First-principles data

| crystal | space group | theory | remark | result | expt. |
|---|---|---|---|---|---|
| WMo2Tc3Al | P4/mmm | r2SCAN | - | calculated VBM–CBM gap 0.0 eV | - |
| MgGa2GeN4 | Cmc2_1 | r2SCAN | - | mass density 5.27 g/cm^3; energy relative to competing phases 26 meV/atom; atomization energy per atom 4.47 eV/atom | - |
| TlCuVO4 | Pna2_1 | r2SCAN+U | - | mass density 5.67 g/cm^3; energy relative to competing phases 46 meV/atom | - |
| TaMnCo6 | Fm-3m | r2SCAN | - | net magnetization 1.4 μ_B/atom | - |
| cubic germanium telluride | Fm-3m | r2SCAN+rVV10 | - | mass density 6.33 g/cm^3; atomization energy per atom 3.30 eV/atom | density = 6.14 g/cm³ (halite); GeTe (R3m): cohesive energy = 589 kJ/mol (heats of formation) |
| KAu11Ga20 | P4mm | r2SCAN+rVV10 | - | modulus of rigidity (G) 18 GPa; Young's modulus E 52 GPa | - |
| sodium erbium fluoride (NaErF4) | P3 | HSE06 | 4f levels left out | calculated smallest valence-to-conduction band separation at the same k-point 9.74 eV | - |
| In2Te3 | P-3m1 | optB86b-vdW | - | net magnetization 0.0 μ_B/atom | - |